Computed values

With DFT-r2SCAN, we obtain for tetragonal AlBP2 (space group P-4m2) (remark: doubtful: the cell and its end members may not have kept one structure) a ΔH_mix relative to BP (F-43m) and AlP (F-43m) of 278.7 meV/atom.